Al2CaS4 in R-3m by rVV10 (remark: without LO-TO splitting) => top zone-centre optical mode 567 1/cm